HSE06@PBE gives S1 Se1 Zn2 (No. 115) (ε_biax = +0.75% in the (001) plane) a calculated direct gap Eg,dir of 2.670 eV.
PBE+D4 gives CdZnO2 (P3m1) (+4.5% biaxial strain in the (0001) plane) (remark: doubtful: the gap is so narrow that the bands may be crossed or inverted) a calculated direct gap Eg,dir of 0.092 eV.
PBE predicts that Mg1 Mn2 Se3 (No. 63) has a calculated direct gap Eg,dir of 0.551 eV.
r2SCAN gives Hf3ZrO8 (P-42m) (+1.6% biaxial strain in the (001) plane) a calculated direct gap Eg,dir of 4.743 eV.
HSE06@PBE predicts that S8 Sn3 Zr1 (No. 166) ((0001) in-plane biaxial strain of +1.5%, no out-of-plane cell relaxation) has a calculated direct gap Eg,dir of 1.543 eV.
GW (G0W0 from PBE) gives Cl1 P1 Zr1 (No. 156) (ε_biax = -1.2% in the (0001) plane) a calculated direct gap Eg,dir of 2.363 eV.
GW (G0W0 from PBE) predicts that half-Heusler LiZnP ((001) in-plane biaxial strain of +2%, no out-of-plane cell relaxation) has a calculated direct gap Eg,dir of 1.920 eV.
GW (G0W0 from PBE) gives Ag1 Cs2 F6 Ga1 (No. 225) a calculated direct gap Eg,dir of 5.637 eV.